Simulation summary

rhombohedral HfZr₃NbN₅ [R3m, rhombohedral] | SG4 | DOS near E_F (about ±0.4 eV): 0.336 states/eV per atom
trigonal Y₃CoAl₃Sn₂ [P31m, trigonal], neutral cobalt-on-yttrium antisite defect, 27-atom supercell | MGGAC | DOS near E_F (about ±0.4 eV): 0.268 states/eV per atom | spin polarisation near the Fermi level: 0.36 % | total spin moment m_s of the cell: 2.061 μB | maximum local spin moment: 1.825 μB
tetragonal Ag₅ZnIn [P4/mmm, tetragonal], neutral missing silver atom (11-fold site), 28-atom supercell | GGA-PBEsol | DOS near E_F (about ±0.4 eV): 0.340 states/eV per atom
Ca2La2Pd2CuAg [Cm] | MS0 | DOS near E_F (about ±0.4 eV): 0.646 states/eV per atom
Zr2IrPtSi2 [Pmn21] | r2SCAN+rVV10 | DOS near E_F (about ±0.4 eV): 0.456 states/eV per atom
IrAl3 [Pnma] | LDA | DOS near E_F (about ±0.4 eV): 0.262 states/eV per atom
orthorhombic Sr₄Ga₃Ge [Pmm2, orthorhombic] | vdW-DF-C09 | DOS near E_F (about ±0.4 eV): 0.653 states/eV per atom
D022 TiAl₃ [I4/mmm, tetragonal], gold on the aluminum site (site 1 of 2), 1/27 substitution | r²SCAN | DOS near E_F (about ±0.4 eV): 0.491 states/eV per atom
tetragonal FeCoNi₂ [P4/mmm, tetragonal], neutral iron-on-cobalt antisite defect, 32-atom supercell | r²SCAN | DOS near E_F (about ±0.4 eV): 0.557 states/eV per atom | spin polarisation near the Fermi level: -51.73 % | total spin moment m_s of the cell: 47.88 μB | maximum local spin moment: 2.966 μB
HfTiSi4 [F222], neutral Si vacancy (14-fold site), 36-atom cell | GGA-PBEsol | DOS near E_F (about ±0.4 eV): 0.424 states/eV per atom
Nb9Pd26Ge [I4/mmm] | r2SCAN+rVV10 | DOS near E_F (about ±0.4 eV): 0.466 states/eV per atom
L12 Ni₃Si, cadmium on the nickel site, 1/24 substitution | r2SCAN-L | DOS near E_F (about ±0.4 eV): 0.518 states/eV per atom
tetragonal Au₂Zn₂In [I4/mmm, tetragonal], germanium on the indium site, 1/5 substitution | WC | DOS near E_F (about ±0.4 eV): 0.296 states/eV per atom
tetragonal TiNi₂ZnAl₄ [I4/mmm, tetragonal], vanadium on the titanium site, 1/4 substitution | r2SCAN+SOC | DOS near E_F (about ±0.4 eV): 0.375 states/eV per atom
L12 NbRu3 [Pm-3m], Ni substituting for Ru, 1 in 24 | r²SCAN | DOS near E_F (about ±0.4 eV): 1.018 states/eV per atom
Y5In3 [C2/c] | HSE (remark: doubtful: the average over energy may be far from the value at the Fermi level itself, and can even change the other way) | DOS near E_F (about ±0.4 eV): 0.593 states/eV per atom